Calculated properties

Crystal; Case; Theory; Remark; Oxygen 1s core-level binding energy minus its mean value in the film without defects [eV]
InGaZnO4 with an amorphous structure; "O atom (neighbours Ga at 1.85 Å (which has 4 O), In at 2.05 Å (5 O), Zn at 2.09 Å (5 O); 2.68 Å from the defect) at an O vacancy (charge +2; the missing O was bonded to 1 In, 1 Ga and 1 Zn; nearest metals Ga at 2.3 Å, In at 2.5 Å, Zn at 2.7 Å, Ga at 2.7 Å and Ga at 3.2 Å)"; HSE06 ΔSCF on r2SCAN geometries; "not checked against measurements; a learned potential made the glass; without the cell's charged background, about 0.2 eV higher per unit of positive charge"; 0.22